First-principles data

At the DFT (r2SCAN) level, tetragonal Cu2ZnSiO4 [I-4] (remark: without LO-TO splitting) shows a top zone-centre optical mode of 871 cm-1.